Within r2SCAN, Pt₂ScSr in No. 123 is found to have a mean Bader basin volume (Sr) of 17.7 Å³, a mean Bader basin volume (Sc) of 10.1 Å³ and a mean Bader basin volume (Pt) of 27.9 Å³.

Within r2SCAN+U shifted to the HSE06 gap, FeRaF₆ in No. 12 is found to have a refractive index at long wavelengths of 1.71, an electronic permittivity of 2.93, a refractive index at 589 nm of 1.86, a birefringence at long wavelengths of 0.065, a birefringence at 589 nm of 0.052 and an onset of direct absorption at 1 per μm of 2.19 eV.

Within r2SCAN, Pd₂Ni₂Ti₂HfAs₄ in No. 6 is found to have a nearest neighbours (Ni–As) of 2.31 Å, a nearest neighbours (Pd–As) of 2.44 Å, a nearest neighbours (Ti–As) of 2.54 Å and a nearest neighbours (Hf–As) of 2.69 Å.

Eu3Co2H12 in P-3m1 was studied in HSE06, where its computed least direct gap equals 1.39 eV.

AgPdSc in No. 63 was studied in r2SCAN, where its resistivity times mean free path along worst axis equals 47.2 ×10⁻¹⁶ Ω m².

C₁₆H₁₆N₂O₄Se in No. 15 was studied in HSE06, where its computed band gap equals 2.8 eV.

Within r2SCAN, ZnCo₂ in No. 139 is found to have a field gradient Vzz (Co) of -1.43 ×10²¹ V/m², a field gradient's asymmetry (Co) of 0.00, a quadrupole coupling size (Co) of 14.5 MHz, a highest NQR line (Co) of 3.10 MHz, a field gradient Vzz (Zn) of -2.00 ×10²¹ V/m² and a field gradient's asymmetry (Zn) of 0.00.

CrGd₆Si₂S₁₄ in No. 1 was studied in r2SCAN, where its electron effective mass equals 5.40 m_e.

InAu₄Sb in No. 13 was studied in r2SCAN, where its formation energy equals -0.1 eV/atom.

IrCdBa₃O₆ in No. 167 was studied in r2SCAN, where its site moments (Ir) equals 0.46 μB.

Within r2SCAN+rVV10, C₁₂H₁₁N₃O₃ in No. 2 is found to have an energy above hull of 288 meV/atom, a cohesive energy of 5.02 eV/atom and a density of 1.47 g/cm³.

BiAuBa in No. 194 was studied in HSE06, where its computed band gap with spin-orbit coupling equals 0.00 eV.